Task: estimate the r²SCAN on r²SCAN+rVV10 geometries result for reacted hexafluoroacetylacetone (enol) (split into C5HF6O2 (on In and Zn) and H (on O)) on pristine am-InGaZnO4 surface (0.86 nm⁻² coverage) (remark: one small patch, and a learned potential made the glass; other products may be lower).
Answer: ΔVL on adsorption with respect to the adsorbate-free substrate -0.44 eV

Q: What does RPBE//rev-vdW-DF2 give for Ru(cyclo[C(CHCH3)CHCHCHCH]) adsorbed on Al-terminated RuAl(100) (remark: the same calculation in rev-vdW-DF2 missed its lab check)?
A: The formation energy w.r.t. Ru(s) + CH4(g) + H2(g) is 8.20 eV.

Q: What does r²SCAN on HSE06 geometries give for As on O's site in monoclinic ZrO2 [P21/c] (charge 0, spin 1/2, on the O site with 3 Zr at a mean 2.09 Å, about C1 symmetry, nucleus: O with 4 Zr at 2.10 to 2.35 Å, 2.88 Å from the atom with the most spin) (remark: this charge is never the stable one; in a test radical the isotropic part was over 25% off the all-electron value)?
A: The a_iso(¹⁷O) is -10.2 MHz and the ¹⁷O dipolar hyperfine coupling T (A∥ = a_iso + 2T) is -2.30 MHz.

Task: estimate the PBEsol ΔSCF on HSE06+D3(BJ) geometries result for a W atom (bonded to 5 Se at 2.49 to 2.54 Å and 1 W at 3.09 Å; 2.5 Å from the defect's centre; 3.1 Å into the monolayer WSe2 from the interface) at a Se vacancy (charge -1; spin moment 1 μB; 1.6 Å into the monolayer WSe2 from the interface) in a stack of amorphous HfO2 on single-layer WSe2 (remark: atoms' shifts narrowly missed their lab check; one small model of the interface).
Answer: initial-state component of the W 4f CLS vs. the same atom in the defect-free cell -0.62 eV and final-state relaxation contribution to the W 4f BE shift vs. the same atom with no defect -0.04 eV

Q: What does LAK on r²SCAN geometries give for an In atom (bonded to 6 O at 2.12 to 2.38 Å) in amorphous mixed oxide of indium, gallium and zinc in the atomic proportions 10:1:1 (quenched structure 2, no defects) (remark: such values missed their lab check, which had only other elements; a learned potential made the glass)?
A: The nuclear quadrupole interaction constant C_Q(¹¹⁵In) is -130 MHz.

Q: What does transition-state theory on rev-vdW-DF2//r²SCAN+rVV10 (no better than guessing on published processes) give for the initial uptake of MoCl5 after the inhibitor aniline (100 Pa; a full layer wherever it stays) on bare Mo(110) versus amorphous SiO2 with 4.1 F per nm² (precursor at 10 Pa) (remark: this method missed its lab check on sticking probabilities; first steps on ideal surfaces, not a film's selectivity; one patch of a glass that a learned potential made; the limits are for a further step that takes 1 s or no time; the slab has a lower form; this approach missed its lab check on selectivity)?
A: The lower limit of log10 of the uptake rate on Mo(110) over that on fluorinated SiO2 (250 °C) is 8.7, the lower limit of log10 of the uptake rate on Mo(110) over that on fluorinated SiO2 (400 °C) is 6.7, the lower limit of log10 of the uptake rate on Mo(110) over that on fluorinated SiO2 (550 °C) is 5.5, the upper limit of log10 of the uptake rate on Mo(110) over that on fluorinated SiO2 (250 °C) is 15.2, the upper limit of log10 of the uptake rate on Mo(110) over that on fluorinated SiO2 (400 °C) is 12.5 and the upper limit of log10 of the uptake rate on Mo(110) over that on fluorinated SiO2 (550 °C) is 12.6.

Q: What does HSE give for C on O's site next to interstitial H in monoclinic HfO2 [P21/c] (charge 0, spin 1/2, on the O site with 3 Hf at a mean 2.08 Å, about C1 symmetry, nucleus: O with 3 Hf at 2.05 to 2.13 Å, 2.86 Å from the atom with the most spin) (remark: this charge is never the stable one)?
A: The ¹⁷O A-tensor eigenvalue of smallest magnitude is -6.93 MHz, the oxygen-17 hyperfine interaction tensor eigenvalue with the middle absolute value is -7.09 MHz, the principal component of A(¹⁷O) with the largest absolute value is -22.0 MHz and the A_iso^core(¹⁷O) is 3.92 MHz.

Q: What does GGA-PBEsol give for Cu at the Σ9 symmetric tilt boundary with GB plane (114) and tilt axis [1-10] in bcc Mo (1 solute atom per 0.84 nm²) (remark: the same calculation in r2SCAN missed its lab check)?
A: The segregation energy at the preferred site with respect to the substitutional position in bulk Mo (negative = exothermic) is -1.01 eV.

Q: What does HSE06-D3(BJ)//r²SCAN+rVV10 give for the etch step (*O)3Si(CH3) + HF(g) + H2O(g) → (*O)3SiF + CH4(g) + H2O(g) (HF replacing CH3, with H2O as the proton's relay) on amorphous SiO2 with 4.1 Si-CH3 per nm² (at a site where one Si atom starts bonded to O at 1.62, O at 1.64, O at 1.67, C at 1.85 Å, 1.45 nm² cell) (remark: not checked against measurements; one patch of a glass that a learned potential made; one site of one small amorphous model)?
A: The initial-state coadsorption energy E_coads for both molecules (negative values indicate binding) is -0.95 eV.

Task: estimate the HSE result for a lattice vacancy in Si (total magnetization (μB): 1 for q = -1, 0 for q = -2) (remark: the spin is unsure; other motions may carry the capture; the carrier moves to other atoms on the way, and a lower barrier may exist; one vibration describes it poorly; such barriers missed their lab check, and real ones can be far lower).
Answer: Marcus barrier height for hole trapping at the defect with charge -2 0.34 eV

Q: What does ωB97M-V//ωB97X-D3(BJ) give for the gas-phase dissociative electron attachment e⁻ + TaO2Br → TaOBr⁻ + O (remark: not checked against measurements)?
A: The 0 K thermochemical limit for the reaction is 4.95 eV.

Task: estimate the r²SCAN+rVV10 result for a tetragonal BaTiO3(001) film (space group P4mm) between two short-circuited LaO-terminated LaNiO3(001) electrodes (17 cation planes thick, ending in TiO2, cubic perovskite LaNiO3 strained to fit the film, abrupt single-domain model, at the interface that the polarization points toward) (remark: not checked against measurements).
Answer: distance along the interface normal from the film's last cations to the 1st electrode layer 1.95 angstrom, first-layer buckling of the electrode 0.25 angstrom, total Bader charge in the interface-side half of the electrode slab 1.37 e/nm², average atoms-in-molecules (AIM) charge q(O) of the film's outermost oxygen -1.31 e and maximum height of the film's O atoms above its outermost cation plane 0.00 angstrom

Q: What does CCSD(T)//ωB97X-D3(BJ) give for the ionizing collision of an electron with a free SiFI3 molecule producing SiFI2 + I⁺ + 2e (remark: not checked against measurements)?
A: The 0 K thermochemical limit for the reaction is 13.20 eV.

Task: estimate the scalar-relativistic ωB97M-V result for an isolated Rb⁰–Tl⁰ atom pair (lowest-energy state found, zero impact parameter, as a function of c.m. collision energy) (remark: not checked against measurements; lacks spin-orbit coupling, which matters here).
Answer: closest-approach distance at 1 eV 2.526 angstrom, closest-approach distance at 3 eV 2.249 angstrom, closest-approach distance at 10 eV 1.897 angstrom, closest-approach distance at 30 eV 1.571 angstrom and closest-approach distance at 100 eV 1.240 angstrom

Q: What does r²SCAN+rVV10 give for the reaction Hf* + F* + Ga(NMe2)3(g) → Hf(NMe2)* + GaF(NMe2)2(g) at a top Hf atom (originally bonded to 6 F) on (100) HfF4 (1.52 nm² surface cell) (remark: not checked against measurements)?
A: The reaction energy of the ligand's uptake is -0.05 eV.

Q: What does HISS give for O-site vacancy in the amorphous phase of Ga2O3 (180-atom cell, configuration 7, Fermi energy at the conduction band edge, ½O2 reference) (remark: a learned potential made the glass; not checked against measurements; corrected for the glass's own relaxation)?
A: The E_f at the most stable site (q = 0) is 2.95 eV.